First-principles data

DFT-PBEsol predicts that InGa$_2$P$_3$ (No. 156) has a shear modulus (Hill average) of 43.59 GPa, a Young's modulus (Hill average) of 109.9 GPa, an elastic constant C11 of 140.2 GPa, an elastic constant C12 of 46.08 GPa and an elastic constant C13 of 39.76 GPa.

MACE-MPA-0 (machine-learned potential) predicts that ZnSnO3 (R32) has a shear modulus (Hill average) of 49.81 GPa, a Young's modulus (Hill average) of 135.2 GPa, an elastic constant C11 of 246.6 GPa, an elastic constant C12 of 141.7 GPa, an elastic constant C13 of 101.1 GPa and an elastic constant C33 of 238.2 GPa.

GFN1-xTB (tight binding) gives Pd (palladium) (No. 225) a shear modulus (Hill average) of 8.54 GPa, a Young's modulus (Hill average) of 25.14 GPa, an elastic constant C11 of 151.3 GPa, an elastic constant C12 of 148.5 GPa and an elastic constant C44 of 22.27 GPa. Measurements on it find a shear modulus of 44.1 GPa (polycrystal, 293 K), a Young's modulus of 123 GPa (fcc), a C11 of 226.1 GPa (single crystal, 300 K), a C12 of 175.2 GPa (280 K) and a C44 of 71.73 GPa (cubic, single crystal, 300 K).

SevenNet-0 (machine-learned potential) predicts that Mg3CdZn2O6 (Pm) has a shear modulus (Hill average) of 38.55 GPa, a Young's modulus (Hill average) of 103.8 GPa, a Poisson's ratio (Hill average) of 0.347, a longitudinal speed of sound in a polycrystal of 6.140 km/s, a transverse speed of sound in a polycrystal of 2.972 km/s and an elastic Debye temperature of 422.2 K.

PET-OMAD-S (machine-learned potential) predicts that WO$_2$ (tungsten(IV) oxide) (No. 136) (at the lattice parameters of SnO$_2$) has a shear modulus (Hill average) of 53.88 GPa, a Young's modulus (Hill average) of 146.6 GPa, an elastic constant C11 of 226.7 GPa, an elastic constant C12 of 172.7 GPa, an elastic constant C13 of 156.6 GPa and an elastic constant C33 of 177.5 GPa.

SevenNet-0 (machine-learned potential) gives SmYO$_2$F$_2$ (No. 160) a shear modulus (Hill average) of 55.65 GPa, a Young's modulus (Hill average) of 144.4 GPa, an elastic constant C11 of 200.5 GPa, an elastic constant C12 of 88.64 GPa, an elastic constant C13 of 81.49 GPa and an elastic constant C33 of 171.8 GPa.

PET-OMAD-S (machine-learned potential) predicts that W4Mo3 (Fmm2) has a shear modulus (Hill average) of 108.4 GPa and a Young's modulus (Hill average) of 288.0 GPa.

PET-OMAD-S (machine-learned potential) gives Hg₃SSeTe (Imm2, #44) a shear modulus (Hill average) of 11.42 GPa, a Young's modulus (Hill average) of 31.77 GPa, a Poisson's ratio (Hill average) of 0.391, a longitudinal speed of sound in a polycrystal of 2.840 km/s, a transverse speed of sound in a polycrystal of 1.203 km/s and an elastic Debye temperature of 131.1 K.

SevenNet-0 (machine-learned potential) predicts that NbTiN$_2$ (No. 123) has a shear modulus (Hill average) of 96.38 GPa, a Young's modulus (Hill average) of 260.6 GPa, an elastic constant C11 of 430.0 GPa, an elastic constant C12 of 329.6 GPa, an elastic constant C13 of 129.6 GPa and an elastic constant C33 of 604.1 GPa.

MACE-MPA-0 (machine-learned potential) gives SrHg (Pm-3m) a shear modulus (Hill average) of 16.51 GPa, a Young's modulus (Hill average) of 41.08 GPa, an elastic constant C11 of 45.63 GPa, an elastic constant C12 of 17.32 GPa, an elastic constant C44 of 18.30 GPa and a Poisson's ratio (Hill average) of 0.244.

DFT-PBE predicts that Al$_2$AsSb (No. 156) has a shear modulus (Hill average) of 32.32 GPa, a Young's modulus (Hill average) of 81.32 GPa, an elastic constant C11 of 102.6 GPa, an elastic constant C12 of 36.30 GPa and an elastic constant C13 of 26.45 GPa.

PET-OMAD-S (machine-learned potential) gives NaPt$_4$Sb$_2$ (No. 166) a shear modulus (Hill average) of 16.00 GPa, a Young's modulus (Hill average) of 44.35 GPa, an elastic constant C11 of 189.6 GPa, an elastic constant C12 of 115.6 GPa, an elastic constant C13 of 33.04 GPa and an elastic constant C33 of 43.13 GPa.

PET-OMat-S (machine-learned potential) predicts that Sn$_3$P$_4$ (No. 176) has a shear modulus (Hill average) of 14.04 GPa, a Young's modulus (Hill average) of 37.27 GPa, an elastic constant C11 of 54.28 GPa, an elastic constant C12 of 33.04 GPa, an elastic constant C13 of 21.67 GPa and an elastic constant C33 of 62.29 GPa.

MACE-MPA-0 (machine-learned potential) predicts that Mg$_2$SSe (No. 156) has a shear modulus (Hill average) of 16.84 GPa, a Young's modulus (Hill average) of 45.32 GPa, an elastic constant C11 of 74.78 GPa, an elastic constant C12 of 45.15 GPa, an elastic constant C13 of 33.52 GPa and an elastic constant C33 of 68.62 GPa.

MACE-MPA-0 (machine-learned potential) predicts that HgZnSeTe (No. 160) has a shear modulus (Hill average) of 15.51 GPa, a Young's modulus (Hill average) of 41.29 GPa, an elastic constant C11 of 63.58 GPa, an elastic constant C12 of 29.87 GPa, an elastic constant C13 of 25.30 GPa and an elastic constant C33 of 79.76 GPa.

MACE-MPA-0 (machine-learned potential) predicts that Au$_2$ZnSnTe$_4$ (No. 121) has a shear modulus (Hill average) of 9.56 GPa, a Young's modulus (Hill average) of 26.55 GPa, an elastic constant C11 of 46.81 GPa, an elastic constant C12 of 36.42 GPa, an elastic constant C13 of 35.46 GPa and an elastic constant C33 of 48.44 GPa.